1. gas-phase conversion of InCl3 to InBrCl2 via protonolysis by HBr with release of HCl: ωB97X-D3(BJ) ΔS_rxn at 298 K and 1 bar 6.9 J/(mol K), ZPE correction to ΔH_rxn 0.9 kJ/mol
2. α-quartz SiO2(0001) surface with 9.7 geminal OH groups per nm², etch step (*O)2SiCl2 + HCl(g) + H2O(g) → (*O)SiCl3 + *OH + H2O(g) (HCl breaking the Si-O back bond, with H2O as the proton's relay), lateral cell size: 1.44 nm²: HSE06-D3(BJ)//r2SCAN+rVV10 with a ωB97M-V cluster correction (remark: r2SCAN+rVV10 missed its lab check on barriers; a lower path may exist; a proton is already shared or passed in the adsorbed state) intrinsic activation barrier (referenced to the adsorbed reactants) 2.14 eV
3. GaN, gallium-site iron complexed with gallium-site scandium, charge 0, spin 5/2, about C1 symmetry, nucleus: Ga with 4 N at 1.94 to 1.96 Å, 3.2 Å from the atom with the most spin: DD-PBE0 on HSE06 geometries CQ(⁶⁹Ga) -5.09 MHz, local spin population from Voronoi analysis 0.011 electrons
4. the gas-phase dissociative ionization e⁻ + Al(CH2tBu)Cl2 → AlCl2 + CH2tBu⁺ (rearranged) + 2 e⁻: CCSD(T)//ωB97X-D3(BJ) (remark: not checked against measurements) thermodynamic energy threshold E_thr at 0 K 10.06 eV
5. bare Ir(111), gain peak (mostly the C-H stretch of CH bonded to two C and Ru) in the infrared difference spectrum (after less before, reacting groups only, field normal to the surface, 20 cm-1 line width) of the step RuCp2 → Ru(C5H5)* + C5H5*, 1.0 nm² cell: r2SCAN+rVV10 (remark: such values missed their lab check in r2SCAN+rVV10; the product may have lower forms) wave number (harmonic) 3238 cm⁻¹
6. clean (110) surface of tungsten, Sn atom (bonded to 4 W of the surface) of reacted SnCl4 (split into Sn (on W) and 4 × Cl (on W)), 0.88 nm⁻² coverage: r2SCAN ΔSCF on r2SCAN+rVV10 geometries (remark: not checked against measurements; other products may be lower) XPS chemical shift of Sn 3d5/2 vs. Sn bonded to 4 Cl in SnCl4(g) (adsorbate-free surface work function added) -6.04 eV, initial-state Sn 3d5/2 binding energy shift (vs. Sn bound to 4 Cl in gaseous SnCl4, work function of the adsorbate-free surface added) -2.64 eV, final-state (FS) term of the Sn 3d5/2 CLS (ref. Sn bound to 4 Cl in SnCl4 gas, adsorbate-free surface WF added) -3.40 eV
7. platinum cluster (n = 3) on a bare InP(110) substrate, most stable structure found, including reactions with the surface: r2SCAN+rVV10 (remark: this method missed its lab check; may include a change of the surface itself; an atom lies within the surface; it reacts with the surface, and a lower structure may well be missing) E_form per atom (vs. bulk metal) -0.10 eV, binding energy per atom relative to free atoms (positive = bound) 6.21 eV
8. HfO2 on (001) silicon, Si atom (bonded to 4 Si at 2.41 to 2.54 Å; 0.8 Å from the defect's centre; 4.0 Å into the Si from the interface) at a Si vacancy (charge -1; spin moment 1 μB; 4.6 Å into the Si from the interface) in a stack: PBEsol ΔSCF on HSE06 geometries (remark: atoms' shifts narrowly missed their lab check; one small model of the interface; the mean of any spin-split line; atoms move off their sites; the frozen core made Si's shifts 12% too large in test molecules) Si 2p core-level shift relative to the mean binding energy inside defect-free Si 0.22 eV
9. cubic Mo3Si (Pm-3n, no. 223), molybdenum-site lanthanum, element-rich limits at μi = μi(pure element) or where a vacancy formation energy reaches zero, other compounds neglected: RPBE on r2SCAN geometries (remark: not checked against measurements) solution energy of La under Mo-rich conditions, relative to bulk La 3.65 eV, solution energy of La under Si-rich conditions, relative to bulk La 3.24 eV
10. F-terminated α-Al2O3(0001) (15.3 F/nm²), reaction Al(CF3COO)3* → Al vacancy + Al(CF3COO)3(g) at a top Al atom (originally bonded to 3 O and 3 F), in-plane supercell area: 1.37 nm2: RPBE//r2SCAN+rVV10 (remark: not checked against measurements) desorption energy (E_des) of the etch product -0.35 eV
11. a-InGaZnO (In:Ga:Zn = 1:1:4), Zn atom (bonded to 4 O; 2.81 Å from the defect) at interstitial H (charge -1; as a hydroxyl; nearest metals Zn at 2.5 Å, Zn at 2.5 Å, In at 2.7 Å, Zn at 2.7 Å and Zn at 2.8 Å): HSE06 on r2SCAN geometries (remark: such values missed their lab check; a learned potential made the glass; metals trap two of the electrons, and in HSE06 such forms are almost never as stable as charge +1; includes a lasting rearrangement of the glass) C_Q (e²qQ/h) of ⁶⁷Zn -26.4 MHz
12. Li atom dissolved interstitially in amorphous Ti47N33O20, seeded in the largest open-volume sites and relaxed, site-averaged: r2SCAN (remark: a learned potential made the glass) net Bader charge on Li in the relaxed resting position 0.87 e, QTAIM atomic volume of Li at the equilibrium position 2.9 Å3, m_Li at the local minimum 0 μ_B, nearest-neighbor distance of Li in the relaxed structure 1.90 Å
13. cubic Zn4SeS3 (P-43m, no. 215), zinc-site lanthanum, atomically ordered alloy, growth limit most favourable to defect formation, lanthanum and zinc chemical potentials of -3.35 and -0.01 eV, respectively, measured from the elements: r2SCAN with HSE06 band edges (remark: not converged with the cell's size; not checked against measurements) charge-state +1 formation energy (EF at the VB maximum) 0.17 eV, charge-state -1 formation energy (EF at the VB maximum) 6.28 eV, defect formation enthalpy with the Fermi energy at midgap 1.68 eV
14. ZnSe, selenium-site nitrogen complexed with a selenium-site vacancy, charge -1, Cs symmetry, local vibrational mode: the 3rd highest of 4, mainly a stretch of Zn-N: HSE06 at r2SCAN's lattice (remark: the structure may be metastable in r2SCAN) harmonic vibrational frequency (64-site supercell, single k-point) 518 cm⁻¹
15. Ti substituting for Si at the coincidence interface of Si-terminated CoSi2(111) with two sheets of graphene, solute on the Si site of highest compression, interfacial coverage 1 atom / 1.10 nm², surface cells matched 3:7, rotation 10.9°, graphene strained 0.1% and 0.1%: r2SCAN+rVV10 (remark: not checked against measurements; an idealized interface, with no sites tried inside the graphene) solute segregation energy, referenced to a substitutional site in bulk CoSi2 (negative values favour segregation) -0.15 eV
16. reaction Co(tmeda)Cl2* → Co(tmeda)Cl* + Cl* on Co/Si-terminated CoSi2(110), tmeda: tetramethylethylenediamine: harmonic transition-state theory on RPBE//rev-vdW-DF2 log10 of the forward rate coefficient in s⁻¹ at 200 °C 12.8, log10 of the forward rate coefficient in s⁻¹ at 300 °C 12.9, log10 of the forward rate coefficient in s⁻¹ at 400 °C 12.9, log10 of the reverse rate constant in s⁻¹ at 300 °C, per site at unit coverages 5.5, log10 γ at 300 °C, γ = reaction probability per gas-surface collision -7.3
17. gaseous CrCp, name: (cyclopentadienyl)chromium: binary-encounter-Bethe (BEB) theory on G0W0 levels//ωB97X-D3(BJ) (remark: not checked against measurements) total EI cross section (8 eV) 0.329 Å², total EI cross section (10 eV) 1.42 Å², total EI cross section (12 eV) 2.57 Å², total EI cross section (15 eV) 4.78 Å², total EI cross section (20 eV) 8.35 Å², total EI cross section (30 eV) 13.3 Å²
18. ZnO, zinc-site chromium, charge +1, spin 3/2, about Cs symmetry, nucleus: O with 1 Cr at 1.91 Å and 3 Zn at 1.99 to 2.04 Å, 1.91 Å from the atom with the most spin, mean of 2 alike: HSE06 a_iso(¹⁷O) -8.87 MHz, anisotropic part b of the ¹⁷O hyperfine interaction (A∥ = a_iso + 2b) -2.51 MHz, ¹⁷O quadrupole coupling constant 1.15 MHz, asymmetry of the EFG tensor 0.82, local spin population from Voronoi analysis 0.052 electrons, Ns↑ − Ns↓ in the atom's PAW sphere 0.003 electrons
19. cubic C (Fd-3m, no. 227), substitutional chromium, charge 0, spin 1, about Td symmetry, nucleus: C with 4 C at 1.52 to 1.55 Å, 3.92 Å from the atom with the most spin, mean of 12 alike: r2SCAN on HSE06 geometries (remark: in a test radical the isotropic part was over 25% off the all-electron value) isotropic ¹³C hyperfine coupling constant -0.34 MHz, anisotropic ¹³C HFC A_aniso (A∥ = A_iso + 2A_aniso) 0.27 MHz
20. bilayer of SnSSe (S-Sn-Se from the bottom) in AbC AbC stacking, site letters run upward through the stack, cations lowercase and anions uppercase: optB86b-vdW (remark: not checked against measurements) ΔV (top vacuum − bottom vacuum) 524.4 mV, interlayer shear mode frequency in the rigid-layer approximation 19.8 cm⁻¹, ω_LBM (rigid layers) 28.7 cm⁻¹
21. surface-fluorinated monoclinic HfO2(-111) (F coverage: 18.3 atoms/nm²), ligand transfer F* + TiCl4 → Cl* + TiFCl3, which hands Cl to a top Hf atom (originally bonded to 5 F and 3 O; already with 2 Cl in place of as many F; already 2.8 Å from its original site), in-plane supercell area: 1.31 nm2: r2SCAN+rVV10 (remark: not checked against measurements; the starting surface has a lower form; the surface is metastable, as it has a lower form) energy of the deepest minimum found relative to the separated reactants -1.55 eV, ΔE_reaction, most strongly bound state found to noninteracting products 1.79 eV
22. rhombohedral TiZrPb2O6 (R3m, no. 160), titanium-site nickel: r2SCAN shortest Ni–O separation, defect charge -2 2.04 Å, Ni off-site displacement, q = -2 0.08 Å, shortest Ni–O separation, defect charge -4 1.82 Å, Ni off-site displacement, q = -4 1.19 Å
23. otherwise bare Si(001)-2×1, band of the Si-Cl stretch of Cl bonded to Si (one mode per cell) at the reacting site before the step Cl* + H* → HCl(g) (at neighbouring atoms of two dimers in one row (Si-Cl and Sn-H)), slab model with a cell area of 2.4 nm²: PBEsol (remark: not checked against measurements) absolute IR intensity A per cell (E-field perpendicular to the surface) 28 km/mol
24. CH3O on N(CH3)2/Mo(321) at a precoverage of 3.6 N(CH3)2/nm², periodic surface cell of 1.11 square nanometres: optB88-vdW//rev-vdW-DF2 (remark: the same calculation in rev-vdW-DF2 missed its lab check on clean surfaces) formation energy (gas-phase references: CH4, H2O, H2) -0.29 eV, weakening of adsorption relative to the clean surface (positive if weaker) 0.63 eV